{"compound": "NiAs-type SnCu", "method": "LDA", "density of states N(E) averaged over approximately EF ± 0.2 eV [states/eV per atom]": 0.332, "average Fermi velocity [10⁵ m/s]": 11.62}
{"compound": "Nb₂IrPt₅", "space_group": "I4/mmm, no. 139", "system": "-3% [100] uniaxial strain, lateral dimensions fixed", "method": "r2SCAN", "density of states N(E) averaged over approximately EF ± 0.2 eV [states/eV per atom]": 0.874, "strain energy per atom [meV per atom]": 22.08, "tension-positive uniaxial stress [GPa]": -16.09}
{"compound": "calcium-intercalated graphite (CaC₆)", "method": "r2SCAN", "density of states N(E) averaged over approximately EF ± 0.2 eV [states/eV per atom]": 0.192}
{"compound": "Hf₂In₂N", "space_group": "R3̄m, no. 166", "system": "8 GPa", "method": "HSE06", "density of states N(E) averaged over approximately EF ± 0.2 eV [states/eV per atom]": 0.289}
{"compound": "Zr₂SiPTe₂", "space_group": "P4̄m2, no. 115", "method": "LDA", "density of states N(E) averaged over approximately EF ± 0.2 eV [states/eV per atom]": 0.256}
{"compound": "WAlC₂", "space_group": "P3m1, no. 156", "method": "PBEsol", "density of states N(E) averaged over approximately EF ± 0.2 eV [states/eV per atom]": 0.428, "average Fermi velocity [10⁵ m/s]": 3.281, "arithmetic mean of the Voigt and Reuss shear moduli [GPa]": 58.04, "Young's modulus (Voigt–Reuss–Hill average) [GPa]": 158.1, "stiffness matrix element C11 [GPa]": 274.4, "stiffness matrix element C12 [GPa]": 153.1}
{"compound": "SnSiGe2", "space_group": "R3m", "method": "PBEsol", "density of states N(E) averaged over approximately EF ± 0.2 eV [states/eV per atom]": 0.056}
{"compound": "ordered MnIn₀.₅Al₀.₅", "space_group": "P4/mmm, no. 123", "system": "at the lattice parameters of Mn₂InGa", "method": "AM05", "density of states N(E) averaged over approximately EF ± 0.2 eV [states/eV per atom]": 0.449, "average Fermi velocity [10⁵ m/s]": 4.023, "spin polarization near the Fermi level [%]": -24.54, "largest local spin magnetic moment μ_spin [Bohr magnetons]": 2.417}
{"compound": "NaMgLa₂", "space_group": "Pmm2, no. 25", "method": "r2SCAN", "density of states N(E) averaged over approximately EF ± 0.2 eV [states/eV per atom]": 0.909, "average Fermi velocity [10⁵ m/s]": 3.724, "isotropically averaged Drude plasma energy [eV]": 4.093, "⟨ρλ⟩ (orientational average) [10⁻¹⁶ Ω m²]": 15.11}
{"compound": "TiTaW₄", "space_group": "Cmmm, no. 65", "method": "LDA (VWN)", "density of states N(E) averaged over approximately EF ± 0.2 eV [states/eV per atom]": 0.656}
{"compound": "PdBr4", "space_group": "I41md", "method": "MS-B86bl", "remark": "doubtful: it relaxed to a cell whose proportions differ from the given one's by over 8%", "density of states N(E) averaged over approximately EF ± 0.2 eV [states/eV per atom]": 0.908}
{"compound": "HfRhPtAu", "space_group": "Pmmm, no. 47", "method": "optB86b-vdW", "density of states N(E) averaged over approximately EF ± 0.2 eV [states/eV per atom]": 0.100}
{"compound": "ZnSc₂InN", "space_group": "P4/mmm, no. 123", "system": "at the lattice parameters of MgSc₂InN", "method": "PBEsol", "density of states N(E) averaged over approximately EF ± 0.2 eV [states/eV per atom]": 0.376, "ħω_p,ab [eV]": 3.549, "⟨ρλ⟩ (orientational average) [10⁻¹⁶ Ω m²]": 21.82, "(ρλ)_ab [10⁻¹⁶ Ω m²]": 19.84}
{"compound": "SrMgAg₂Zn₂", "space_group": "P3̄m1, no. 164", "method": "PBEsol", "density of states N(E) averaged over approximately EF ± 0.2 eV [states/eV per atom]": 0.423}
{"compound": "V2Nb4C3", "space_group": "P-3m1", "method": "PBEsol", "remark": "doubtful", "density of states N(E) averaged over approximately EF ± 0.2 eV [states/eV per atom]": 0.533}
{"compound": "ScMgLa₂", "space_group": "Pmm2, no. 25", "method": "r2SCAN", "density of states N(E) averaged over approximately EF ± 0.2 eV [states/eV per atom]": 1.345, "average Fermi velocity [10⁵ m/s]": 2.396, "isotropically averaged Drude plasma energy [eV]": 3.320, "⟨ρλ⟩ (orientational average) [10⁻¹⁶ Ω m²]": 14.46}
{"compound": "Sc2Ir3Zn", "space_group": "P-3m1", "method": "rev-vdW-DF2", "density of states N(E) averaged over approximately EF ± 0.2 eV [states/eV per atom]": 0.326}
{"compound": "L12 ZrPt₃", "system": "under biaxial strain of -0.75% in the (001) plane", "method": "r2SCAN", "density of states N(E) averaged over approximately EF ± 0.2 eV [states/eV per atom]": 0.144, "strain energy per atom [meV per atom]": 2.150, "average in-plane normal stress (+ tensile, − compressive) [GPa]": -2.867}
{"compound": "gold", "space_group": "Fm3̄m, no. 225", "system": "+3% [001] uniaxial strain, lateral dimensions fixed", "method": "r2SCAN+SOC", "density of states N(E) averaged over approximately EF ± 0.2 eV [states/eV per atom]": 0.287, "average Fermi velocity [10⁵ m/s]": 13.45, "isotropically averaged Drude plasma energy [eV]": 8.790, "ħω_p,ab [eV]": 8.789, "Drude plasma energy ħω_p along the c axis [eV]": 8.791, "⟨ρλ⟩ (orientational average) [10⁻¹⁶ Ω m²]": 8.641, "measured": "unstrained Au (Fm-3m): plasma energy = 9 eV, plasma energy = 8.9 eV (Drude fit with constant interband permittivity), plasma energy = 9 eV (approximate, Drude plasma energy)"}
{"compound": "Co2ZnSn", "space_group": "Fm-3m", "system": "+2.4% biaxial strain in the (110) plane, other dimensions held", "method": "optB88-vdW", "density of states N(E) averaged over approximately EF ± 0.2 eV [states/eV per atom]": 0.680, "average Fermi velocity [10⁵ m/s]": 3.201, "spin polarization near the Fermi level [%]": 36.18, "largest local spin magnetic moment μ_spin [Bohr magnetons]": 0.300}
{"compound": "Ti2S2SeTe", "space_group": "P3m1", "method": "rVV10", "density of states N(E) averaged over approximately EF ± 0.2 eV [states/eV per atom]": 0.454, "arithmetic mean of the Voigt and Reuss shear moduli [GPa]": 22.81, "Young's modulus (Voigt–Reuss–Hill average) [GPa]": 57.16, "stiffness matrix element C11 [GPa]": 106.6, "stiffness matrix element C12 [GPa]": 27.74, "stiffness matrix element C13 [GPa]": 14.90}
{"compound": "WPd₄", "space_group": "I4/m, no. 87", "system": "at the lattice parameters of WNi₄", "method": "PBEsol", "density of states N(E) averaged over approximately EF ± 0.2 eV [states/eV per atom]": 0.554, "isotropically averaged Drude plasma energy [eV]": 4.901, "ħω_p,ab [eV]": 4.796, "Drude plasma energy ħω_p along the c axis [eV]": 5.104, "⟨ρλ⟩ (orientational average) [10⁻¹⁶ Ω m²]": 9.896, "(ρλ)_ab [10⁻¹⁶ Ω m²]": 10.37}
{"compound": "palladium monogermanide", "space_group": "P2₁3, no. 198", "method": "HSE06", "density of states N(E) averaged over approximately EF ± 0.2 eV [states/eV per atom]": 0.242}
{"compound": "Mn₃Sn", "space_group": "Pm3̄m, no. 221", "method": "HISS", "remark": "not the ground state", "density of states N(E) averaged over approximately EF ± 0.2 eV [states/eV per atom]": 0.430, "spin polarization near the Fermi level [%]": -49.03, "largest local spin magnetic moment μ_spin [Bohr magnetons]": 4.561, "measured": "Mn3Sn (phase not stated): ordered moment = 3 μB (for Mn, approximate, non-collinear 120 degree order)"}
{"compound": "CoNiAgAl", "space_group": "Pmm2, no. 25", "method": "r2SCAN", "density of states N(E) averaged over approximately EF ± 0.2 eV [states/eV per atom]": 0.536, "average Fermi velocity [10⁵ m/s]": 4.295, "spin polarization near the Fermi level [%]": -47.84, "largest local spin magnetic moment μ_spin [Bohr magnetons]": 1.784}
{"compound": "RuGe2", "space_group": "C2/m", "system": "at 20 GPa", "method": "MGGAC", "remark": "doubtful: the average over energy may be far from the value at the Fermi level itself, and can even change the other way", "density of states N(E) averaged over approximately EF ± 0.2 eV [states/eV per atom]": 0.145}
{"compound": "Y₂Ir₂Cu", "space_group": "Immm, no. 71", "system": "at the lattice parameters of Y₂Ir₂Ag", "method": "HSE06", "density of states N(E) averaged over approximately EF ± 0.2 eV [states/eV per atom]": 0.402}
{"compound": "T′-lanthanum cuprate", "system": "under biaxial strain of -0.75% in the (100) plane", "method": "HSE06", "density of states N(E) averaged over approximately EF ± 0.2 eV [states/eV per atom]": 0.085, "strain energy per atom [meV per atom]": 1.082, "average in-plane normal stress (+ tensile, − compressive) [GPa]": -1.605}
{"compound": "Pt₂Au", "space_group": "P3̄m1, no. 164", "method": "WC", "density of states N(E) averaged over approximately EF ± 0.2 eV [states/eV per atom]": 1.193, "average Fermi velocity [10⁵ m/s]": 4.103}
{"compound": "GaP", "space_group": "I4mm", "method": "PBEsol", "density of states N(E) averaged over approximately EF ± 0.2 eV [states/eV per atom]": 0.366, "average Fermi velocity [10⁵ m/s]": 8.460, "arithmetic mean of the Voigt and Reuss shear moduli [GPa]": 38.94, "Young's modulus (Voigt–Reuss–Hill average) [GPa]": 101.9, "stiffness matrix element C11 [GPa]": 155.0, "stiffness matrix element C12 [GPa]": 95.30, "measured": "GaP (F-43m): shear modulus = 56.5 GPa, Young's modulus = 140 GPa"}
{"compound": "Zr₂AgIn", "space_group": "Pmmm, no. 47", "method": "WC", "density of states N(E) averaged over approximately EF ± 0.2 eV [states/eV per atom]": 0.884, "average Fermi velocity [10⁵ m/s]": 4.263}
{"compound": "ordered Ge₀.₂₅Si₀.₇₅", "space_group": "Cc, no. 9", "system": "-1.5% uniaxial strain parallel to [100]", "method": "r2SCAN", "density of states N(E) averaged over approximately EF ± 0.2 eV [states/eV per atom]": 0.074, "strain energy per atom [meV per atom]": 2.239, "tension-positive uniaxial stress [GPa]": -2.511}